Formula, Space group, System, Functional, Sn–S nearest-neighbour bond length for charge +4 [Å], "off-center distance of the Sn dopant, charge state +4 [Å]", Sn–Zn nearest-neighbour bond length for charge +2 [Å], "off-center distance of the Sn dopant, charge state +2 [Å]", Sn–Zn nearest-neighbour bond length for charge +1 [Å], "off-center distance of the Sn dopant, charge state +1 [Å]"
ordered ZnSe₀.₂₅S₀.₇₅, "P4̄3m, cubic", "Sn_S defect, alloy with an ordered atomic arrangement", DD-RSH-CAM, 2.65, 1.48, 2.73, 0.23, 2.64, 0.12